{"formula": "CuAu-ordered CuAlSe₂(112) slab", "xc": "r²SCAN", "specific surface energy [J m⁻²]": 0.46}